formula & space group & functional & result \\
\hline
ScMgAu$_2$Zn$_2$ & P-3m1, #164 & r2SCAN meta-GGA & 3d-projected electron count per Sc site in the occupied bands 2.1; DOS-weighted average of E − E$_F$ over occupied Sc 3d states -2.10 eV; 5d-projected electron count per Au site in the occupied bands 9.7; DOS-weighted average of E − E$_F$ over occupied Au 5d states -5.09 eV; 3d-projected electron count per Zn site in the occupied bands 10; DOS-weighted average of E − E$_F$ over occupied Zn 3d states -7.55 eV \\
BiFeO$_4$ & Cmmm, #65 & r²SCAN+U & 2p-projected electron count per O site in the occupied bands 5.0; occupied O 2p band center relative to the valence band maximum -2.48 eV \\
La$_3$Au$_4$Zn$_2$ & Amm2, #38 & r2SCAN meta-GGA & 3d-projected electron count per Zn site in the occupied bands 10; DOS-weighted average of E − E$_F$ over occupied Zn 3d states -7.31 eV \\
NbNi4Cu & F-43m & r2SCAN meta-GGA & 4d-projected electron count per Nb site in the occupied bands 4.4; DOS-weighted average of E − E$_F$ over occupied Nb 4d states -3.22 eV; 3d-projected electron count per Ni site in the occupied bands 8.8; DOS-weighted average of E − E$_F$ over occupied Ni 3d states -2.38 eV; 3d-projected electron count per Cu site in the occupied bands 9.7; DOS-weighted average of E − E$_F$ over occupied Cu 3d states -3.15 eV \\
Zr$_4$C$_2$BiP & P-6m2, #187 & r2SCAN meta-GGA & 4d-projected electron count per Zr site in the occupied bands 2.9; 2p-projected electron count per C site in the occupied bands 3.3; DOS-weighted average of E − E$_F$ over occupied C 2p states -3.20 eV; 6s-projected electron count per Bi site in the occupied bands 1.7; DOS-weighted average of E − E$_F$ over occupied Bi 6s states -11.71 eV; 6p-projected electron count per Bi site in the occupied bands 3.4 \\
C$_{11}$H$_8$N$_3$NiS$_4$ & P-1, #2 & r²SCAN+rVV10 & 3d-projected electron count per Ni site in the occupied bands 8.6; occupied Ni 3d band center relative to the valence band maximum -2.26 eV; 2p-projected electron count per C site in the occupied bands 2.5; occupied C 2p band center relative to the valence band maximum -5.97 eV; 2p-projected electron count per N site in the occupied bands 3.3; occupied N 2p band center relative to the valence band maximum -5.12 eV \\
KPdPaSe$_3$ & Cmcm, #63 & r²SCAN+rVV10 & 3p-projected electron count per K site in the occupied bands 6.0; occupied K 3p band center relative to the valence band maximum -14.22 eV; 4d-projected electron count per Pd site in the occupied bands 9.2; occupied Pd 4d band center relative to the valence band maximum -2.44 eV; 6d-projected electron count per Pa site in the occupied bands 2.8; 5f-projected electron count per Pa site in the occupied bands 1.7 \\
Ca$_2$YRh$_9$ & R-3m, #166 & r2SCAN meta-GGA & 4d-projected electron count per Y site in the occupied bands 1.9; DOS-weighted average of E − E$_F$ over occupied Y 4d states -2.47 eV; 4d-projected electron count per Rh site in the occupied bands 8.3; DOS-weighted average of E − E$_F$ over occupied Rh 4d states -2.44 eV \\
alpha-Li$_3$BN$_2$ & - & r2SCAN meta-GGA & 2p-projected electron count per B site in the occupied bands 1.5; occupied B 2p band center relative to the valence band maximum -3.26 eV; 2p-projected electron count per N site in the occupied bands 4.5; occupied N 2p band center relative to the valence band maximum -2.31 eV \\
ScZr2Al & I4/mmm & r2SCAN meta-GGA & 3d-projected electron count per Sc site in the occupied bands 1.8; DOS-weighted average of E − E$_F$ over occupied Sc 3d states -1.27 eV; 4d-projected electron count per Zr site in the occupied bands 3.2; DOS-weighted average of E − E$_F$ over occupied Zr 4d states -1.32 eV; 3p-projected electron count per Al site in the occupied bands 2.5; DOS-weighted average of E − E$_F$ over occupied Al 3p states -2.13 eV \\
La$_2$Pt$_3$InGa$_4$ & P-4m2, #115 & r2SCAN meta-GGA & 5d-projected electron count per La site in the occupied bands 2.0; DOS-weighted average of E − E$_F$ over occupied La 5d states -2.50 eV; 4f-projected electron count per La site in the occupied bands 0.2; DOS-weighted average of E − E$_F$ over occupied La 4f states -1.84 eV; 5d-projected electron count per Pt site in the occupied bands 8.9; DOS-weighted average of E − E$_F$ over occupied Pt 5d states -3.43 eV \\
LiInTeSe & I2$_1$2$_1$2$_1$, #24 & r²SCAN+rVV10 & 5s-projected electron count per In site in the occupied bands 1.1; occupied In 5s band center relative to the valence band maximum -5.48 eV; 5p-projected electron count per In site in the occupied bands 1.6; 5s-projected electron count per Te site in the occupied bands 1.7; occupied Te 5s band center relative to the valence band maximum -10.15 eV; 5p-projected electron count per Te site in the occupied bands 4.6 \\
IrPtBi$_6$ & C2/m, #12 & r²SCAN+rVV10 & 6p-projected electron count per Bi site in the occupied bands 3.1; DOS-weighted average of E − E$_F$ over occupied Bi 6p states -3.26 eV \\
Tl2Ag2PuSe4 & C2/m & r²SCAN+rVV10 & 5f-projected electron count per Pu site in the occupied bands 5.2; occupied Pu 5f band center relative to the valence band maximum -1.27 eV; 4p-projected electron count per Se site in the occupied bands 4.5; occupied Se 4p band center relative to the valence band maximum -2.23 eV \\
Sr$_3$MgIrO$_6$ & R-3c, #167 & r2SCAN meta-GGA & 5d-projected electron count per Ir site in the occupied bands 6.7; occupied Ir 5d band center relative to the valence band maximum -3.71 eV; 2p-projected electron count per O site in the occupied bands 5.2; occupied O 2p band center relative to the valence band maximum -3.61 eV \\
TiTaAl & Pnma, #62 & r2SCAN meta-GGA & 3d-projected electron count per Ti site in the occupied bands 2.9; DOS-weighted average of E − E$_F$ over occupied Ti 3d states -1.35 eV; 5d-projected electron count per Ta site in the occupied bands 4.2; DOS-weighted average of E − E$_F$ over occupied Ta 5d states -1.70 eV; 3p-projected electron count per Al site in the occupied bands 2.4; DOS-weighted average of E − E$_F$ over occupied Al 3p states -2.57 eV \\
MnZn2Al & P4/mmm & r2SCAN meta-GGA & 3d-projected electron count per Mn site in the occupied bands 5.9; DOS-weighted average of E − E$_F$ over occupied Mn 3d states -2.63 eV; 3d-projected electron count per Zn site in the occupied bands 9.9; DOS-weighted average of E − E$_F$ over occupied Zn 3d states -7.83 eV; 3p-projected electron count per Al site in the occupied bands 3.2; DOS-weighted average of E − E$_F$ over occupied Al 3p states -3.91 eV \\
C11H18N8O3 & Pmn21 & r²SCAN+rVV10 & 2p-projected electron count per N site in the occupied bands 4.0; occupied N 2p band center relative to the valence band maximum -4.54 eV \\
V$_6$WCo & Pm-3, #200 & r2SCAN meta-GGA & 3d-projected electron count per V site in the occupied bands 4.0; DOS-weighted average of E − E$_F$ over occupied V 3d states -1.67 eV; 5d-projected electron count per W site in the occupied bands 5.2; DOS-weighted average of E − E$_F$ over occupied W 5d states -2.39 eV; 3d-projected electron count per Co site in the occupied bands 7.8; DOS-weighted average of E − E$_F$ over occupied Co 3d states -2.04 eV \\
TaVMo$_2$B$_4$ & Amm2, #38 & r2SCAN meta-GGA & 5d-projected electron count per Ta site in the occupied bands 3.9; DOS-weighted average of E − E$_F$ over occupied Ta 5d states -3.94 eV; 3d-projected electron count per V site in the occupied bands 3.8; DOS-weighted average of E − E$_F$ over occupied V 3d states -2.66 eV; 4d-projected electron count per Mo site in the occupied bands 5.2; DOS-weighted average of E − E$_F$ over occupied Mo 4d states -3.66 eV \\
TlAsBr$_4$ & C2/c, #15 & r²SCAN+rVV10 & 4p-projected electron count per Br site in the occupied bands 5.3; occupied Br 4p band center relative to the valence band maximum -2.02 eV \\
Cr$_5$Te$_2$Se$_6$ & C2/m, #12 & r2SCAN meta-GGA & 3d-projected electron count per Cr site in the occupied bands 4.8; DOS-weighted average of E − E$_F$ over occupied Cr 3d states -2.15 eV; 5s-projected electron count per Te site in the occupied bands 1.8; DOS-weighted average of E − E$_F$ over occupied Te 5s states -10.82 eV; 5p-projected electron count per Te site in the occupied bands 4.3; DOS-weighted average of E − E$_F$ over occupied Te 5p states -2.27 eV \\
Hg$_3$PuO$_2$F$_6$ & Cmmm, #65 & r²SCAN+rVV10 & 5d-projected electron count per Hg site in the occupied bands 9.8; occupied Hg 5d band center relative to the valence band maximum -5.09 eV; 6d-projected electron count per Pu site in the occupied bands 1.2; occupied Pu 6d band center relative to the valence band maximum -4.89 eV; 5f-projected electron count per Pu site in the occupied bands 4.7; occupied Pu 5f band center relative to the valence band maximum -1.25 eV \\
Ra$_4$AmO$_5$ & I4, #79 & r2SCAN meta-GGA & 6d-projected electron count per Am site in the occupied bands 1.1; DOS-weighted average of E − E$_F$ over occupied Am 6d states -4.05 eV; 5f-projected electron count per Am site in the occupied bands 6.7; DOS-weighted average of E − E$_F$ over occupied Am 5f states -0.30 eV; 2p-projected electron count per O site in the occupied bands 5.1; DOS-weighted average of E − E$_F$ over occupied O 2p states -3.85 eV \\
La$_2$Ni$_3$Si & Fmmm, #69 & r2SCAN meta-GGA & 5d-projected electron count per La site in the occupied bands 2.3; DOS-weighted average of E − E$_F$ over occupied La 5d states -2.28 eV; 4f-projected electron count per La site in the occupied bands 0.2; DOS-weighted average of E − E$_F$ over occupied La 4f states -1.58 eV; 3d-projected electron count per Ni site in the occupied bands 8.9; DOS-weighted average of E − E$_F$ over occupied Ni 3d states -1.82 eV \\
MgZnO2 & Pna21 & r2SCAN meta-GGA & 3d-projected electron count per Zn site in the occupied bands 9.9; occupied Zn 3d band center relative to the valence band maximum -4.03 eV; 2p-projected electron count per O site in the occupied bands 5.5; occupied O 2p band center relative to the valence band maximum -2.12 eV \\
Rb2AuVS4 & Fddd & r²SCAN+rVV10 & 4p-projected electron count per Rb site in the occupied bands 6.0; occupied Rb 4p band center relative to the valence band maximum -11.05 eV; 5d-projected electron count per Au site in the occupied bands 9.4; occupied Au 5d band center relative to the valence band maximum -4.21 eV; 3d-projected electron count per V site in the occupied bands 3.8; occupied V 3d band center relative to the valence band maximum -2.98 eV \\
GeTaS$_2$ & P6$_3$/mmc, #194 & r2SCAN meta-GGA & 4s-projected electron count per Ge site in the occupied bands 1.8; DOS-weighted average of E − E$_F$ over occupied Ge 4s states -7.50 eV; 4p-projected electron count per Ge site in the occupied bands 2.1; DOS-weighted average of E − E$_F$ over occupied Ge 4p states -3.13 eV; 5d-projected electron count per Ta site in the occupied bands 4.0; 3p-projected electron count per S site in the occupied bands 4.4 \\
YbPdIn & P-62m, #189 & r2SCAN meta-GGA & 5s-projected electron count per In site in the occupied bands 1.0; DOS-weighted average of E − E$_F$ over occupied In 5s states -5.78 eV; 5p-projected electron count per In site in the occupied bands 2.0; DOS-weighted average of E − E$_F$ over occupied In 5p states -2.50 eV \\
Sc$_4$CoPt$_2$Zn & R-3m, #166 & r2SCAN meta-GGA & 3d-projected electron count per Sc site in the occupied bands 1.9; DOS-weighted average of E − E$_F$ over occupied Sc 3d states -2.36 eV; 3d-projected electron count per Co site in the occupied bands 7.8; DOS-weighted average of E − E$_F$ over occupied Co 3d states -2.14 eV; 5d-projected electron count per Pt site in the occupied bands 9.0; DOS-weighted average of E − E$_F$ over occupied Pt 5d states -3.97 eV \\
Ca$_2$Ta$_2$O$_7$ & Fd-3m, #227 & r2SCAN meta-GGA & 5d-projected electron count per Ta site in the occupied bands 2.3; occupied Ta 5d band center relative to the valence band maximum -5.18 eV; 2p-projected electron count per O site in the occupied bands 5.0; occupied O 2p band center relative to the valence band maximum -3.32 eV \\
C$_{13}$H$_{19}$BO$_3$ & P-1, #2 & r²SCAN+rVV10 & 2p-projected electron count per C site in the occupied bands 2.9; occupied C 2p band center relative to the valence band maximum -4.34 eV; 1s-projected electron count per H site in the occupied bands 0.7; occupied H 1s band center relative to the valence band maximum -4.87 eV; 2p-projected electron count per B site in the occupied bands 1.3; occupied B 2p band center relative to the valence band maximum -4.52 eV \\